DFT results

formula & symmetry & functional & density of states within about 0.2 eV of the Fermi energy [states/eV per atom] & average v$_{F}$ [10⁵ m/s] \\
\hline
Cu2 Ni1 Pt1 & C2/m, #12 & LAK & 0.534 & 5.182 \\